Computed values

Compound, Symmetry, System, Method, Theoretical minimum vertical band gap [eV], lab value
indium(III) sulfide, R-3c, "(0001)-oriented surface, t_film = 11.7 Å", GLLB-SC, 1.908, "bulk In2S3 (β, I41/amd): smallest direct gap = 2.03 eV (300 K, optical)"